Computed values

With r2SCAN+rVV10, we obtain for orthorhombic barium hafnium selenide (BaHfSe3) in Pnma a magnetic moment per atom of 0.00 μB per atom.
With r2SCAN+D4, we obtain for trigonal CeF6Hg3Se2 in P-3m1 a magnetic moment per atom of 0.00 μB per atom.
With DFT (r2SCAN), we obtain for tetragonal palladium mercury antimonide (Pd5HgSb) in P4/mmm a magnetic moment per atom of 0.00 μB per atom.
With DFT (PBEsol), we obtain for cubic thorium mercury carbide (Th3HgC) in Pm-3m a magnetic moment per atom of 0.00 μB per atom.
With r2SCAN+rVV10, we obtain for PbFCl-type calcium hydride bromide a magnetic moment per atom of 0.00 μB per atom.
Calculations on tetragonal Pt-Pb compound PtPb4 in P4/nbm with DFT (r2SCAN) yield a magnetic moment per atom of 0.00 μB per atom.
Calculations on orthorhombic tin(II) tungstate in Pnma with r2SCAN+rVV10 yield a magnetic moment per atom of 0.00 μB per atom.
With vdW-DF3-opt2, we obtain for cubic sodium lithium oxide (NaLiO) in P213 a magnetic moment per atom of 0.00 μB per atom.
With DFT (r2SCAN), we obtain for tetragonal Ni-Sn compound NiSn2 in I4/mcm a magnetic moment per atom of 0.00 μB per atom.
With DFT (r2SCAN), we obtain for hexagonal lanthanum gallium silicide (LaGaSi) in P-6m2 a magnetic moment per atom of 0.00 μB per atom.
Calculations on rhombohedral Sr-Ca-Pd compound Sr2CaPd2 in R-3 with DFT (r2SCAN) yield a magnetic moment per atom of 0.00 μB per atom.
Calculations on tetragonal BrTe2Tl2 in I4/mmm with r2SCAN+rVV10 yield a magnetic moment per atom of 0.00 μB per atom.
Calculations on hexagonal Ba-Pb-Sn compound BaPbSn4 in P6/mmm with DFT (r2SCAN) yield a magnetic moment per atom of 0.00 μB per atom.
Calculations on tetragonal Ru-Be compound RuBe3 in I4/mmm with DFT (r2SCAN) yield a magnetic moment per atom of 0.00 μB per atom.
Calculations on triclinic Cl11Ge4Li3 in P-1 with r2SCAN+D4 yield a magnetic moment per atom of 0.00 μB per atom.
Calculations on rhombohedral BBa2Br3H4 in R3m with r2SCAN+rVV10 yield a magnetic moment per atom of 0.00 μB per atom.
With r2SCAN+rVV10, we obtain for hexagonal Sr-Hg-Sn compound SrHgSn in P63mc a magnetic moment per atom of 0.00 μB per atom.
Calculations on Na2Li2Cu2Se3 in Immm with hybrid DFT (HSE06) yield a magnetic moment per atom of 0.00 μB per atom.
Calculations on tetragonal ClF4H4K in P4/nbm with r2SCAN+rVV10 yield a magnetic moment per atom of 0.00 μB per atom.
Calculations on double perovskite La2MgO6Sn with DFT (r2SCAN) yield a magnetic moment per atom of 0.00 μB per atom.
With r2SCAN+rVV10, we obtain for trigonal yttrium zirconium niobium nitride (YZrNbN3) in P3m1 a magnetic moment per atom of 0.00 μB per atom.
Calculations on tetragonal Ba-Bi compound Ba2Bi in I4/mmm with r2SCAN+rVV10 yield a magnetic moment per atom of 0.31 μB per atom.
Calculations on hexagonal molybdenum aluminum boride (Mo2AlB) in P63/mmc with DFT (PBEsol) yield a magnetic moment per atom of 0.00 μB per atom.
With r2SCAN+rVV10, we obtain for tetragonal Ba-Pt-Al compound BaPt2Al2 in P4/nmm a magnetic moment per atom of 0.00 μB per atom.
Calculations on BaSi5 in P6/mmm with DFT (PBEsol) yield a magnetic moment per atom of 0.00 μB per atom.
Calculations on tetragonal ytterbium thallium germanide (Yb2TlGe2) in P4/mbm with DFT (r2SCAN) yield a magnetic moment per atom of 0.00 μB per atom.
Calculations on cubic thorium platinum antimonide (Th3Pt3Sb4) in I-43d with DFT (r2SCAN) yield a magnetic moment per atom of 0.00 μB per atom.
With r2SCAN+rVV10, we obtain for In2TiS2 in P-3m1 a magnetic moment per atom of 0.00 μB per atom.
Calculations on CeTh2O6 in I4/mmm with r2SCAN+rVV10 yield a magnetic moment per atom of 0.00 μB per atom.
Calculations on tetragonal beryllium indium nitride (BeInN) in P4/nmm with r2SCAN+rVV10 yield a magnetic moment per atom of 0.00 μB per atom.
Calculations on trigonal tin antimonide in P-3m1 with r2SCAN+rVV10 yield a magnetic moment per atom of 0.00 μB per atom.
Calculations on tetragonal thallium molybdenum nitride (TlMo2N4) in I-4 with DFT (r2SCAN) yield a magnetic moment per atom of 0.00 μB per atom.